Computed values

monoclinic HfO2 (P21/c), vacancy of O next to interstitial H, charge +1, on the O site with 3 Hf at 2.04 to 2.14 Å, atom: Hf with 6 O at 2.03 to 2.18 Å and 1 H at 2.17 Å, 2.1 Å from the defect
functional: PBEsol ΔSCF on r2SCAN geometries
remark: such values missed their lab check, which had only other elements; the H fills the vacancy; the frozen core may make Hf's shifts 10 to 20% too large
core-level Hf 4f binding-energy shift (relative to the perfect crystal): 0.39 eV